DFT results

| Crystal | Functional | Remark | d_N–H of the adsorbed species [angstrom] |
|---|---|---|---|
| adsorbed Hf(NH)Cl4 on Hf/N-terminated HfN(100) | rev-vdW-DF2 | the program warned about an electronic state | 1.02 |
| adsorbed Ti(NH)Br4 on N/Ti-terminated TiN(100) | rev-vdW-DF2 | - | 1.02 |
| adsorbed CH3C(N)NH2 on Al/Co-terminated CoAl(110) | rev-vdW-DF2 | - | 1.03 |
| Mo2N(001) slab (β phase, Mo/N termination) with Mo(HI)(NH)I3 adsorbed | rev-vdW-DF2 | the program warned about an electronic state; some starts fell apart, so it may be short-lived | 1.03 |
| Ta(NH)Br4 adsorbed on the N-terminated (10-11) surface of ε-TaN | rev-vdW-DF2 | - | 1.03 |
| CH2NH adsorbed on Si/Ti-terminated Ti5Si3(0001) | rev-vdW-DF2 | the program warned about an electronic state | 1.03 |